{"compound": "α-cristobalite SiO2 (101) with silanol number α_OH = 4.9 nm⁻² (single silanols)", "system": "O atom (in C3H9O3Si; bonded to C and Si; accepting an H bond from O; one of 3 alike) of the adsorbed product of the step O-H* + SiPh(OMe)3 → O-Si(OMe)3* + C6H6, 0.61 nm⁻² coverage", "method": "r²SCAN+rVV10", "remark": "the product may have lower forms", "bond length O-C [Å]": 1.44, "bond length O-Si [Å]": 1.62, "hydrogen-bond length from H to its acceptor (accepted from O) [Å]": 1.87, "height above the adsorbate-free surface's top heavy atom [Å]": 1.4}
{"compound": "bare (111)-oriented copper surface", "system": "O atom (in CO; bonded to C) of reacted Cr(CO)6 (split into C5CrO5 (on Cu) and CO (on Cu)), 1.14 nm⁻² coverage", "method": "r²SCAN+rVV10", "remark": "other products may be lower", "bond length O-C [Å]": 1.14, "height above the adsorbate-free surface's top heavy atom [Å]": 3.1}
{"compound": "β-Si3N4(0001) slab terminated by 6.0 NH2 and 6.0 NH per square nanometer of surface", "system": "O atom (in C8H8O2Ru; bonded to C; one of 2 alike) of the adsorbed product of the step Ru(chd)(CO)3 → Ru(chd)(CO)2* + CO (chd = 1,3-cyclohexadiene), 0.67 nm⁻² coverage", "method": "r²SCAN+rVV10", "remark": "the product may have lower forms", "bond length O-C [Å]": 1.16, "height above the adsorbate-free surface's top heavy atom [Å]": 2.5}
{"compound": "amorphous Al2O3 with 7.2 OH per nm²", "system": "O atom (bonded to C, and to Al of the surface) of intact adsorbed HCOOH, coverage 0.90 per nm²", "method": "r²SCAN+rVV10", "remark": "one small patch, and a learned potential made the glass; the surface is metastable, as it has a lower form; at best metastable, as a reacted form is lower", "bond length O-C [Å]": 1.24, "bond length O-Al (to the surface) [Å]": 1.97, "height above the adsorbate-free surface's top heavy atom [Å]": -0.1}
{"compound": "4H-carborundum", "system": "(O_i–O_i) defect complex, 4H structure, net charge -2, Cs-symmetric geometry", "method": "r²SCAN", "bond length O-C (at the defect) [Å]": 1.435, "mean distance from O to 2 Si neighbours (for the defect's O nearest to Si) [Å]": 1.778, "net spin moment [μB]": 0}
{"compound": "(NH2 + H)/Si(100)-(2×1) (one pair per dimer, all NH2 on one side of the row)", "system": "O atom (in CO; bonded to C; accepting an H bond from N) of reacted CO (turned into CH2NO (with NH2 from the slab, on Si)), 0.85 nm⁻² coverage", "method": "r²SCAN+rVV10", "remark": "other products may be lower", "bond length O-C [Å]": 1.23, "hydrogen-bond length from H to its acceptor (accepted from N) [Å]": 2.02, "height above the adsorbate-free surface's top heavy atom [Å]": 0.7}
{"compound": "bare (111)-oriented rhodium surface", "system": "O atom (in CO; bonded to C) of the adsorbed product of the step W(CO)5* → W(CO)4* + CO* (earlier: W(CO)6 dissociates at its bond to CO), 1.01 nm⁻² coverage", "method": "r²SCAN+rVV10", "remark": "the product may have lower forms", "bond length O-C [Å]": 1.18, "height above the adsorbate-free surface's top heavy atom [Å]": 2.6}
{"compound": "bare (110)-oriented tungsten surface", "system": "O atom (in CO; bonded to C, and to W of the surface) of the adsorbed product of the step Ru(dmbd)(CO)3 → Ru(dmbd)(CO)2* + CO* (dmbd = 2,3-dimethylbutadiene), 0.88 nm⁻² coverage", "method": "r²SCAN+rVV10", "remark": "the product may have lower forms", "bond length O-C [Å]": 1.25, "bond length O-W (to the surface) [Å]": 2.27, "height above the adsorbate-free surface's top heavy atom [Å]": 2.2}
{"compound": "pristine RuAl (110) facet", "system": "O atom (bonded to C and Ti, and to Al of the surface; one of 2 alike) of intact adsorbed Ti(OMe)4, 1.00 nm⁻² coverage", "method": "r²SCAN+rVV10", "bond length O-C [Å]": 1.42, "bond length O-Ti [Å]": 2.07, "bond length O-Al (to the surface) [Å]": 1.87, "height above the adsorbate-free surface's top heavy atom [Å]": 2.0}
{"compound": "Ru(0001) with one hcp-bound O atom per four top-layer Ru atoms (2×2 periodicity)", "system": "O atom (bonded to C, and to Ru of the surface) of intact adsorbed benzaldehyde, 0.99 nm⁻² coverage", "method": "r²SCAN+rVV10", "remark": "a bond of the surface opens", "bond length O-C [Å]": 1.32, "bond length O-Ru (to the surface) [Å]": 2.03, "height above the adsorbate-free surface's top heavy atom [Å]": 0.8}
{"compound": "OH-terminated m-ZrO2(-111) (4.5 bridging OH nm⁻²)", "system": "O atom (bonded to C, and to Zr of the surface; accepting an H bond from O) of intact adsorbed acetylacetone (enol), 0.75 nm⁻² coverage", "method": "r²SCAN+rVV10", "remark": "at best metastable, as a reacted form is lower; a bond of the surface opens", "bond length O-C [Å]": 1.38, "bond length O-Zr (to the surface) [Å]": 2.13, "hydrogen-bond length from H to its acceptor (accepted from O) [Å]": 1.50, "height above the adsorbate-free surface's top heavy atom [Å]": 0.4}
{"compound": "hydroxylated wurtzite ZnO(0001) surface with 5.6 OH per nm² in bridge sites", "system": "O atom (in C2H3O2; bonded to C, and to Zn of the surface; one of 2 alike) of reacted acetic acid (split into C2H3O2 (on Zn) and H (on O)), 0.92 nm⁻² coverage", "method": "r²SCAN+rVV10", "remark": "the slab has an unscreened polarization field; other products may be lower", "bond length O-C [Å]": 1.26, "bond length O-Zn (to the surface) [Å]": 2.05, "height above the adsorbate-free surface's top heavy atom [Å]": 0.8}
{"compound": "bare Mo(110)", "system": "O atom (bonded to C, and to Mo of the surface) of intact adsorbed tricarbonyl(1,3-cyclohexadiene)ruthenium, coverage 0.89 per nm²", "method": "r²SCAN+rVV10", "bond length O-C [Å]": 1.27, "bond length O-Mo (to the surface) [Å]": 2.17, "height above the adsorbate-free surface's top heavy atom [Å]": 2.2}
{"compound": "hydroxylated monoclinic HfO2(-111), with 2.3 terminal OH and 2.3 bridging OH per nm²", "system": "O atom (bonded to C and Hf, and to Hf of the surface; one of 2 alike) of intact adsorbed Hf(OMe)4, coverage 0.76 per nm²", "method": "r²SCAN+rVV10", "remark": "a bond of the surface opens", "bond length O-C [Å]": 1.42, "bond length O-Hf [Å]": 2.17, "bond length O-Hf (to the surface) [Å]": 2.13, "height above the adsorbate-free surface's top heavy atom [Å]": 0.5}
{"compound": "bare Co(0001)", "system": "O atom (bonded to C, and to 3 Co of the surface) of intact adsorbed MeCHO, coverage 1.19 per nm²", "method": "r²SCAN+rVV10", "bond length O-C [Å]": 1.37, "shortest bond length O-Co (to the surface) [Å]": 2.01, "longest bond length O-Co (to the surface) [Å]": 2.06, "height above the adsorbate-free surface's top heavy atom [Å]": 1.5}
{"compound": "pristine NiAl (110) facet", "system": "O atom (bonded to C; one of 4 alike) of intact adsorbed Mo(CO)6, 1.08 nm⁻² coverage", "method": "r²SCAN+rVV10", "remark": "at best metastable, as a reacted form is lower", "bond length O-C [Å]": 1.14, "height above the adsorbate-free surface's top heavy atom [Å]": 3.3}
{"compound": "pristine TiN (100) facet", "system": "O atom (bonded to C, and to Ti of the surface) of intact adsorbed HCOOH, 0.86 nm⁻² coverage", "method": "r²SCAN+rVV10", "remark": "at best metastable, as a reacted form is lower", "bond length O-C [Å]": 1.23, "bond length O-Ti (to the surface) [Å]": 2.18, "height above the adsorbate-free surface's top heavy atom [Å]": 2.1}
{"compound": "p(2×2)-O/Ir(111) (0.25 ML, fcc hollow)", "system": "O atom (in C6H5CoO; bonded to C, and to Ir of the surface) of reacted CoCp(CO)2 (split into C6H5CoO (on Ir) and CO (on Ir)), 0.98 nm⁻² coverage", "method": "r²SCAN+rVV10", "remark": "other products may be lower", "bond length O-C [Å]": 1.24, "bond length O-Ir (to the surface) [Å]": 2.20, "height above the adsorbate-free surface's top heavy atom [Å]": 0.9}
{"compound": "bare Ge(100), with buckled dimers (p(2×2))", "system": "O atom (bonded to C, and to Ge of the surface; accepting an H bond from O) of intact adsorbed acetylacetone (enol), coverage 0.78 per nm²", "method": "r²SCAN+rVV10", "bond length O-C [Å]": 1.36, "bond length O-Ge (to the surface) [Å]": 1.87, "hydrogen-bond length from H to its acceptor (accepted from O) [Å]": 2.09, "height above the adsorbate-free surface's top heavy atom [Å]": 1.3}
{"compound": "clean surface of InGaZnO4 in the amorphous phase", "system": "O atom (bonded to C) of intact adsorbed CO, 0.86 nm⁻² coverage", "method": "r²SCAN+rVV10", "remark": "one small patch, and a learned potential made the glass; a bond of the surface opens", "bond length O-C [Å]": 1.20, "height above the adsorbate-free surface's top heavy atom [Å]": 1.0}
{"compound": "clean (010)-oriented NiSi surface (Pnma convention, b shorter than a and c)", "system": "O atom (in C5CrO5; bonded to C; one of 4 alike) of reacted Cr(CO)6 (split into C5CrO5 (on Ni and Si) and CO (on Ni)), 0.89 nm⁻² coverage", "method": "r²SCAN+rVV10", "remark": "the thin slab distorts; the surface is metastable, as it has a lower form; other products may be lower", "bond length O-C [Å]": 1.15, "height above the adsorbate-free surface's top heavy atom [Å]": 3.1}